Simulation summary

[r2SCAN meta-GGA] ZrHf₂K₃Te₆ (Cm, monoclinic): mean distance from Zr to its 6 nearest neighbours = 2.960 Å, mean distance from Hf to its 6 nearest neighbours = 2.926 Å
[HSE06+D3] ordered Hf₀.₅Zr₀.₅Br₄ (P2, monoclinic): mean distance from Zr to its 6 nearest neighbours = 2.648 Å, mean distance from Hf to its 6 nearest neighbours = 2.623 Å
[r2SCAN meta-GGA] TiZrGe₂O₈ (Immm, orthorhombic): mean distance from Zr to its 6 nearest neighbours = 2.066 Å
[HSE06 hybrid DFT] Zr₃Sr₂O₈ (C2/m, monoclinic): mean distance from Zr to its 6 nearest neighbours = 2.110 Å